Simulation summary

[RPBE//r2SCAN+rVV10] H-covered Si(111), reaction SnCl4(g) + H* → SnCl3* + HCl(g) (exchange with a surface group; the two bonds swap partners) at a surface Si atom, 1.15 nm² cell (remark: not checked against measurements; other bonds change too): activation energy E_a measured from the adsorbed state = 2.24 eV, E(TS) − E(separated reactants) = 2.44 eV, E_a,rev (from adsorbed products) = 2.15 eV, overall energy barrier including desorption (largest rise from any state to a subsequent one) = 2.44 eV
[ωB97M-V//r2SCAN+rVV10] β-Si₃N₄(0001) with mixed OH/NH termination (6.0 and 6.0 groups per nm², respectively), reaction Ru(tmm)(CO)3 → Ru(tmm)(CO)2* + CO (Ru(tmm)(CO)3 = tricarbonyl(trimethylenemethane)ruthenium), lateral cell area: 1.50 nm² (remark: r2SCAN+rVV10 missed its lab check on barriers; the slab has a lower form): activation barrier relative to the adsorbed state = 1.74 eV, transition-state energy referenced to the reactants at infinite separation = 1.04 eV
[rev-vdW-DF2//r2SCAN+rVV10] otherwise hydrogen-covered silicon (001)-(2×1) surface, reaction AsH2C(CH3)3(g) → AsHC(CH3)3* + H* (dissociative adsorption) at the two atoms of one dimer (bare Ge and bare Ge), 2.36 nm² slab cell (remark: r2SCAN+rVV10 missed its lab check on barriers): E_a from the adsorbed state = 0.63 eV, apparent barrier referenced to separated reactants = -0.46 eV, barrier for the reverse reaction = 1.37 eV
[RPBE//r2SCAN+rVV10] MgO(100) (clean surface), etch step CF3I(g) → CF3 (on 2 Mg and 1 O) + I (on 2 Mg) (CF3I breaking its C-I bond), periodic slab with a lateral area of 1.41 nm² (remark: not checked against measurements; a lower path may exist): E_a (from the adsorbed state) = 2.27 eV, ΔE‡ measured from the separated reactants = 2.53 eV, reverse activation barrier = 3.11 eV, ΔE‡_overall (maximum of E_j − E_i with state j after state i) = 2.53 eV
[RPBE//r2SCAN+rVV10] amorphous Si₂N₂O with surface concentrations [NH₂] = 1.7 nm⁻², [OH] = 3.4 nm⁻² and [NH] = 3.4 nm⁻², etch step (*NH)2(*O)Si(OH) + HF(g) → (*NH)2SiF(OH) + *OH (HF breaking the Si-O back bond, with a neighbouring group of the surface as the proton's relay), at the silicon atom that originally has 1.62 and 1.66 Å Si-O bonds and 1.70 and 1.73 Å Si-N bonds, losing the 1.66 Å bond, 1.18 nm² per cell (remark: r2SCAN+rVV10 missed its lab check on barriers; a higher saddle may lie on the way; its edge-sharing tetrahedra may be unusually reactive; one patch of a glass that a learned potential made; one site of one small amorphous model; the saddle covers only a later part of the step; the surface is metastable, as it has a lower form): E_a (from the adsorbed state) = 2.27 eV, ΔE‡ measured from the separated reactants = 2.03 eV
[rev-vdW-DF2 on r2SCAN+rVV10 geometries] Si₂₇C₁₈O₄₅H₅₄ model of organosilicate glass (SiCOH) with a methyl-to-silicon ratio of 2:3, reaction Si-CH3 + HBr → Si-Br + CH4 of one molecule with one Si-CH3 bond, via the lowest-energy TS located among the bonds studied (remark: barely checked against measurements; the glass is a bond-switching model; probably about 0.2 eV too low, to judge by coupled cluster on molecules): activation energy relative to the molecule's lowest-energy state next to the bond = 1.51 eV
[rev-vdW-DF2//r2SCAN+rVV10] crystalline SiO₂ in the α-cristobalite form, (101) face, with 4.9 F atoms/nm², ligand transfer F* + HI → I* + HF, which hands I to a top Si atom (originally bonded to 3 O and 1 F), lateral cell area of 1.63 nm² (remark: r2SCAN+rVV10 missed its lab check on barriers): E_a from the adsorbed state = 1.83 eV, energy of the TS referenced to the separated reactants = 1.64 eV, E_a,rev (from the adsorbed products) = 1.12 eV, overall barrier including desorption (largest rise from any state to a later one) = 1.83 eV
[ωB97M-V//r2SCAN+rVV10] amorphous HfO2 with 6.7 OH per nm², reaction O-H* + SiH3Me → O-SiH2Me* + H2 (SiH3Me = methylsilane), 1.19 nm² cell (remark: r2SCAN+rVV10 missed its lab check on barriers; one patch of a glass that a learned potential made; other bonds change too): activation barrier relative to the adsorbed state = 1.03 eV, transition-state energy referenced to the reactants at infinite separation = 0.36 eV